First-principles data

According to HSE06 hybrid DFT, the vacancy-H pair (V_O–H_i) in low quartz (SiO2) (charge 0, spin 1/2, about C1 symmetry, nucleus: O with 2 Si at 1.61 Å, 2.94 Å from the atom with the most spin) (remark: this charge is never the stable one) has a p contribution to the site's PAW-sphere spin magnetisation of 0.031 electrons. According to HSE06 hybrid DFT, the C-F pair (C_O–F_i) in monoclinic HfO2 in P21/c (charge 0, spin 1/2, on the O site with 3 Hf at a mean 2.08 Å, about C1 symmetry, nucleus: O with 1 C at 1.44 Å and 3 Hf at 2.11 to 2.21 Å, 1.44 Å from the atom with the most spin) (remark: a lower, rearranged state exists) has a p contribution to the site's PAW-sphere spin magnetisation of 0.074 electrons.